Task: estimate the DFT (r2SCAN) result for VRuIr2 (space group Ama2).
Answer: states at the Fermi level 0.75 per eV per atom

Task: estimate the DFT (r2SCAN) result for Y₄Mg₇Si₆ (space group C2/m).
Answer: states at the Fermi level 0.39 per eV per atom

Q: What does DFT (r2SCAN) give for MoFeSi (space group Pnma)?
A: The states at the Fermi level is 0.52 per eV per atom.

Task: estimate the DFT (r2SCAN) result for TaCoRh₂ (space group P4/mmm).
Answer: states at the Fermi level 0.51 per eV per atom

Q: What does DFT (r2SCAN) give for NaBaRh4P4 (space group Cmmm)?
A: The states at the Fermi level is 0.34 per eV per atom.

Q: What does DFT (r2SCAN) give for Pd₄Ag (space group Immm)?
A: The states at the Fermi level is 1.18 per eV per atom.

Task: estimate the DFT (r2SCAN) result for Ni₉AlB₈ (space group Cmcm).
Answer: states at the Fermi level 0.46 per eV per atom

Task: estimate the DFT (r2SCAN) result for Rh₂IrZn₅ (space group I4/mmm).
Answer: states at the Fermi level 0.30 per eV per atom